Formula & System & Method & Remark & Quadrupole coupling C_Q of ⁶⁷Zn [MHz] & Field-gradient asymmetry η \\
\hline
In-Ga-Zn oxide (amorphous, 4:2:3 metal atomic ratio) & Zn atom (bonded to 4 O at 1.93 to 1.99 Å), defect-free, quenched sample 4 & r²SCAN & such values missed their lab check; a learned potential made the glass & 19.8 & 0.26 \\